{"formula": "Ta4Ti2N3", "sg": "C2/m", "xc": "r2SCAN meta-GGA", "remark": "doubtful: it includes the strain energy of another functional's geometry", "heat of formation [eV/atom]": -1.21}
{"formula": "SiSSe", "sg": "P3m1, No. 156", "xc": "PBE+D3(BJ)", "heat of formation [eV/atom]": -0.51}
{"formula": "TaBiTe4", "sg": "P-6m2, No. 187", "xc": "PBE+D3(BJ)", "heat of formation [eV/atom]": -0.09}
{"formula": "Zr2Sr3O7", "sg": "I4/mmm, No. 139", "xc": "SCAN", "remark": "doubtful: it includes the strain energy of another functional's geometry", "heat of formation [eV/atom]": -3.54}
{"formula": "Mn2HoCSb", "sg": "Cmcm, No. 63", "xc": "DFT (PBE)", "heat of formation [eV/atom]": -0.26}
{"formula": "NiCo2Cu3", "sg": "P4/mmm, No. 123", "xc": "DFT (PBE)", "heat of formation [eV/atom]": 0.13}
{"formula": "In2TeSe", "sg": "Cm, No. 8", "case": "Cm order with 41% unlike pairs", "xc": "PBE+D3(BJ)", "heat of formation [eV/atom]": -0.36}
{"formula": "Sn3Ge3Si2", "sg": "P3m1, No. 156", "xc": "r2SCAN meta-GGA", "remark": "doubtful: it includes the strain energy of another functional's geometry", "heat of formation [eV/atom]": 0.16}
{"formula": "δ-Al3Pd2", "xc": "LAK", "remark": "doubtful: it includes the strain energy of another functional's geometry", "heat of formation [eV/atom]": -0.67}
{"formula": "Al3P2As", "sg": "P3m1, No. 156", "xc": "PET-MAD-S 1.6 (machine-learned potential)", "heat of formation [eV/atom]": -0.69}
{"formula": "LaBiAl2O6", "sg": "P42/mcm", "xc": "RPBE", "remark": "doubtful: it includes the strain energy of another functional's geometry", "heat of formation [eV/atom]": -2.47}
{"formula": "NbS2", "sg": "P6_3mc, No. 186", "measured": "NbS2 (phase not stated): formation enthalpy -356 kJ/mol (298.15 K)", "xc": "DFT-LDA", "heat of formation [eV/atom]": -1.29}
{"formula": "Al2GeSiO7", "sg": "Cm, No. 8", "xc": "WC", "remark": "doubtful: it includes the strain energy of another functional's geometry", "heat of formation [eV/atom]": -2.55}
{"formula": "Mo3WN4", "sg": "P2/m, No. 10", "xc": "DFT (PBE)", "remark": "doubtful: it includes the strain energy of another functional's geometry", "heat of formation [eV/atom]": -0.40}
{"formula": "TaHfAl4C5", "sg": "R3m, No. 160", "xc": "DFT (PBEsol)", "heat of formation [eV/atom]": -0.36}
{"formula": "SnBaO2", "sg": "Cmc2_1, No. 36", "xc": "DFT (PBE)", "remark": "doubtful: it includes the strain energy of another functional's geometry", "heat of formation [eV/atom]": -1.83}